Simulation summary

Q: What does r2SCAN+rVV10 give for Ac2SnCl2 (No. 164)?
A: The electron mass (in the ab plane) is 0.34 m_e and the electron mass (along c) is 0.60 m_e.

Task: estimate the r2SCAN result for Ca3PdIn3Ge2 (No. 189).
Answer: unscreened plasma energy of free electrons 3.25 eV, least unscreened plasma energy over polarisations 3.14 eV, lowest plasmon 12.56 eV, sunlight absorbed by an opaque piece 45 %, daylight through a 10 nm film 19 % and width of hyperbolic range 0.00 eV

Task: estimate the r2SCAN result for Li3PmHo2S6 (No. 12).
Answer: mean Bader charge (Li) 0.91 e, mean Bader charge (Pm) 1.94 e, mean Bader charge (Ho) 1.95 e and mean Bader charge (S) -1.43 e

Task: estimate the r2SCAN result for Mg2InCr3S8 (No. 166).
Answer: nearest neighbours (Cr–S) 2.43 Å, nearest neighbours (Mg–S) 2.43 Å and nearest neighbours (In–S) 2.59 Å

Q: What does r2SCAN+rVV10 give for AuInZrTe3 (No. 63)?
A: The states at Fermi level with spin-orbit coupling is 0.12 per eV per atom.

Q: What does r2SCAN give for CaScPd2As2 (P63/mmc)?
A: The electrons per atom (filled shells, As 4p) is 4.1 and the band centre from the Fermi level (filled shells, As 4p) is -3.51 eV.

Task: estimate the r2SCAN result for Ag2NpO4 (No. 12).
Answer: energy above hull 0.0 meV/atom, cohesive energy 4.86 eV/atom, density 8.27 g/cm³ and formation energy with spin-orbit coupling -1.828 eV/atom

Task: estimate the HSE06 result for Lu2Rh2O7 (Fd-3m).
Answer: sizes of the largest moments within atomic spheres (Rh) 0.61 μB

Task: estimate the r2SCAN+U shifted to the HSE06 gap result for Na2Co(PO4)F (No. 176).
Answer: refractive index at long wavelengths 1.58, electronic permittivity 2.51, refractive index at 589 nm 1.60, birefringence at long wavelengths 0.004, birefringence at 589 nm 0.005 and Abbe number 62

Q: What does r2SCAN give for Y3Ir (No. 62)?
A: The elastic constant (C44) is 8.3 GPa, the elastic constant (C55) is 34.2 GPa and the elastic constant (C66) is 34.1 GPa.

Task: estimate the r2SCAN result for Mg2PtGa2 (No. 12).
Answer: interband ε2 (3 eV) 13 and interband ε2 (5 eV) 4.8

Task: estimate the r2SCAN result for Li2Nb(PO4)2 (No. 58).
Answer: formation energy -2.55 eV per atom

Q: What does r2SCAN give for La2Cu4Ga3Si (No. 115)?
A: The interband ε2 (0.5 eV) is 76, the interband ε2 (0.75 eV) is 41, the interband ε2 (1 eV) is 27, the interband ε2 (1.25 eV) is 16, the interband ε2 (1.5 eV) is 19 and the interband ε2 (2 eV) is 15.

Q: What does r2SCAN give for Zr2CoGa8 (No. 123)?
A: The elastic constant (C11) is 190 GPa, the elastic constant (C12) is 66.2 GPa, the elastic constant (C13) is 75.5 GPa, the elastic constant (C33) is 197 GPa, the elastic constant (C44) is 46.8 GPa and the elastic constant (C66) is 50.3 GPa.

Task: estimate the r2SCAN+U shifted to the HSE06 gap result for RbCoSbF6 (No. 143).
Answer: refractive index at 589 nm (across c) 1.60 and refractive index at 589 nm (along c) 1.53

Q: What does r2SCAN+rVV10 give for Na3CeU3Se8 (No. 166)?
A: The states at Fermi level with spin-orbit coupling is 0.45 per eV per atom.

Task: estimate the r2SCAN result for Ba4In3Si (No. 25).
Answer: nearest neighbours (In–Si) 2.89 Å, nearest neighbours (In–In) 2.98 Å, nearest neighbours (Ba–Si) 3.57 Å and nearest neighbours (Ba–In) 3.58 Å

Q: What does r2SCAN+U give for LuTiO3 perovskite?
A: The bulk over shear modulus is 2.53, the longitudinal sound speed is 6.03 km/s, the transverse sound speed is 3.07 km/s, the mean sound speed is 3.44 km/s, the Debye temperature is 456 K and the minimum lattice thermal conductivity is 1.3 W/(m K).

Task: estimate the r2SCAN+rVV10 result for C16H8Cl2Cu2N4O2 (No. 2).
Answer: electron density of states mass 5.7 m_e, effective density of conduction states at 300 K 3.5e+20 per cm³, distance to the next conduction band 1.28 eV, hole mass 11 m_e, hole density of states mass 8.5 m_e and effective density of valence states at 300 K 6.2e+20 per cm³

Task: estimate the r2SCAN result for Sr2Ni4Ga3Ge (P-4m2).
Answer: absorption of a small sphere in water (400 to 700 nm) 28 μm²/μm³ and absorption of a small sphere in water (700 to 1350 nm) 4.8 μm²/μm³

Task: estimate the r2SCAN+U result for NiCoO3 (No. 2).
Answer: electron mass (at 18° from [11−1]) 2.8 m_e, electron mass (at 18° from [111]) 4.6 m_e and electron mass (at 18° from b) 5.4 m_e

Q: What does r2SCAN give for LaV2Ir2 (No. 139)?
A: The electrons per atom (filled shells, Ir 5d) is 7.9 and the band centre from the Fermi level (filled shells, Ir 5d) is -3.63 eV.

Q: What does r2SCAN give for Sr3Al8 (No. 71)?
A: The interband ε2 (0.5 eV) is 32, the interband ε2 (0.75 eV) is 24, the interband ε2 (1 eV) is 20, the interband ε2 (1.25 eV) is 17, the interband ε2 (1.5 eV) is 22 and the interband ε2 (2 eV) is 22.

Q: What does r2SCAN give for double perovskite Sr2HoNbO6?
A: The mean electron effective mass is 1.00 electron masses.

Q: What does r2SCAN give for Ho3Co2Ge4 (C2/m)?
A: The elastic constant (C46) is 9.1 GPa.

Task: estimate the r2SCAN+U result for La4Ti9Si4O30 (No. 12).
Answer: calculated band gap 0.00 eV

Q: What does r2SCAN give for Pd2PtAu8 (No. 12)?
A: The permittivity at 633 nm (ε1) is -7.3 and the permittivity at 633 nm (ε2) is 16.

Q: What does r2SCAN give for HfNbGe (No. 62)?
A: The states at Fermi level with spin-orbit coupling is 0.47 per eV per atom.

Task: estimate the r2SCAN result for monoclinic CoSb2 (P21/c) (remark: metallic, and in good metals electrons carry most of the heat).
Answer: bulk over shear modulus 1.48, longitudinal sound speed 4.94 km/s, transverse sound speed 2.95 km/s, mean sound speed 3.26 km/s, Debye temperature 357 K and minimum lattice thermal conductivity 0.82 W/(m K)

Task: estimate the r2SCAN+rVV10 result for InPuCl5 (No. 15).
Answer: calculated band gap 0.49 eV

Task: estimate the r2SCAN result for CaFeZnP (No. 129).
Answer: electrons per atom (filled shells, Fe 3d) 6.9, band centre from the Fermi level (filled shells, Fe 3d) -2.84 eV, electrons per atom (filled shells, Zn 3d) 10, band centre from the Fermi level (filled shells, Zn 3d) -7.45 eV, electrons per atom (filled shells, P 3p) 4.3 and band centre from the Fermi level (filled shells, P 3p) -4.20 eV

Q: What does r2SCAN+rVV10 give for Na2LiAsBr6 (No. 146)?
A: The distance to the next valence band is 0.44 eV.